Computed values

[HSE06] w-AlN, Fe_Al, charge -1, spin 2, about Cs symmetry, nucleus: Al with 4 N at 1.84 to 1.91 Å, 3.1 Å from the atom with the most spin, mean of 2 alike (remark: the isotropic part lacks core polarization): ²⁷Al Fermi contact coupling A_iso = 3.08 MHz, ²⁷Al anisotropic hyperfine constant b (A∥ = a + 2b) = 0.64 MHz
[DD-PBE0 on HSE06 geometries] α-Al2O3 (R-3c), Ni_i, charge -1, spin 1/2, about C1 symmetry, nucleus: Al with 6 O at 1.91 to 2.01 Å and 1 Ni at 2.22 Å, 2.22 Å from the atom with the most spin (remark: this charge is never the stable one; the isotropic part lacks core polarization): ²⁷Al Fermi contact coupling A_iso = 157 MHz, ²⁷Al anisotropic hyperfine constant b (A∥ = a + 2b) = 7.08 MHz
[r²SCAN on HSE06 geometries] HfZrO4 (Pc), (N_O–Al_Hf) defect complex, polar orthorhombic phase, Hf and Zr in alternate (001) planes, charge +3, spin 1/2, on the O site with 2 Hf and 1 Zr at a mean 2.11 Å, about C1 symmetry, nucleus: Al with 4 O at 1.79 to 1.89 Å, 1 N at 1.94 Å, 1 Hf at 2.91 Å and 1 Zr at 2.93 Å, part of the defect, 1.94 Å from the atom with the most spin (remark: the isotropic part lacks core polarization): ²⁷Al Fermi contact coupling A_iso = 31.0 MHz, ²⁷Al anisotropic hyperfine constant b (A∥ = a + 2b) = 4.90 MHz
[HSE06] cubic Y2O3 (Ia-3), Al on Y's site next to Al on Y's site, charge +1, spin 1/2, on the Y site with 6 O at a mean 2.28 Å and the Y site with 6 O at a mean 2.28 Å, about C1 symmetry, nucleus: Al with 5 O at 1.85 to 1.97 Å, part of the defect, 1.97 Å from the atom with the most spin (remark: a lower, rearranged state exists; the isotropic part lacks core polarization): ²⁷Al Fermi contact coupling A_iso = -21.7 MHz, ²⁷Al anisotropic hyperfine constant b (A∥ = a + 2b) = 0.89 MHz